Computed values

Within PET-MAD (a learned potential), across-type hop 1 of one Si atom along Si³⁺–O–Si⁴⁺ at the Si(111)–SiO₂ boundary (model A, 117° Si–O–Si bridge) is found to have a formation energy referenced to the atom in crystalline Si of 3.59 eV and a diffusion barrier of 1.06 eV.
Within PET-MAD (a learned potential), phosphorus migrating across the O–Si(IV)–O unit around site 130 in SiO₂ glass (model A, 156° and 130° Si–O–Si bridges) is found to have a formation energy referenced to the atom in crystalline Si of 4.25 eV and a site energy difference (final site minus initial site) of -0.999 eV.